monoclinic Au$_{3}$BiSb$_{2}$Sn$_{6}$ [C2/m, monoclinic], +1.5% uniaxial strain parallel to [001] | r²SCAN | lowest optical phonon at the zone centre (negative if imaginary): 40.34 cm⁻¹
cubic FNPbSnSr$_{6}$ [F$\bar{4}$3m, cubic] | SevenNet-0+D3(BJ) (machine-learned potential) | lowest optical phonon at the zone centre (negative if imaginary): 16.71 cm⁻¹